At the RPBE on r2SCAN geometries level, solute V atoms in HfB₂ (hafnium diboride) in P6/mmm (rich limits from the elemental reference phases or the onset of spontaneous vacancy formation, neglecting secondary compound phases) (remark: the same calculation in r2SCAN missed its lab check; may not be converged with the cell's size; this route is in doubt) shows a Hf-rich equilibrium activation enthalpy of diffusion via V_Hf, with its most stable site as the zero of energy of 9.80 eV and a Q (V_Hf mechanism, equilibrium, B-rich, from the most stable site) of 6.86 eV.
According to PBEsol on r2SCAN geometries, solute Ni atoms in HfC (hafnium carbide) in Fm3̄m (rich limits from the elemental reference phases or the onset of spontaneous vacancy formation, neglecting secondary compound phases) (remark: the same calculation in r2SCAN missed its lab check; this route is in doubt) has a Hf-rich equilibrium activation enthalpy of diffusion via V_Hf, with its most stable site as the zero of energy of 13.64 eV and a Q (V_Hf mechanism, equilibrium, C-rich, from the most stable site) of 9.99 eV.